At the HSE06 ΔSCF on r²SCAN geometries level, a random atom in reduced-density amorphous InGaZnO4 (ρ = 4.75 g cm⁻³) (defectless) (remark: not checked against measurements; a learned potential made the glass) shows a site-averaged O 1s CLS in 1 In + 1 Ga + 2 Zn coordination (4 sites, site BE minus mean O BE in the defect-free film) of 0.16 eV, a chemical shift of the O 1s binding energy with respect to its average in the defect-free film, averaged over the 4 O atoms bound to 1 In and 2 Zn of -0.45 eV, a mean Zn 2p core-level binding-energy shift over 16 sites (relative to the Zn mean in the defect-free film) of 0.00 eV, a lowest Zn 2p core-level shift among 16 sites, relative to the mean Zn 2p binding energy of the defect-free film of -0.65 eV, a shift in Zn 2p core-electron binding energy (ΔCEBE) from the Zn average of the film without defects, maximum of 16 sites of 0.78 eV and a Zn 2p ΔBE spread (1σ over 16 sites) of 0.44 eV.